First-principles data

Task: estimate the r2SCAN+rVV10 result for CoCp2 adsorbed on bare cubic TaN(100), distorted (molecular adsorption, coverage 0.65 nm⁻²) (remark: the program warned about an electronic state; partly dissociated, with a bond stretched by over 18%; the thin slab distorts; the surface is metastable, as it has a lower form).
Answer: shortest C-Ta bond length between adsorbate and surface 2.36 Å, shortest Co-Ta bond length between adsorbate and surface 2.46 Å, shortest Co-N bond length between adsorbate and surface 1.98 Å, largest change in Co-C bond length on adsorption 1.842 Å, largest change in C–C bond distance upon adsorption 0.084 Å and largest change in C-H bond length on adsorption 0.015 Å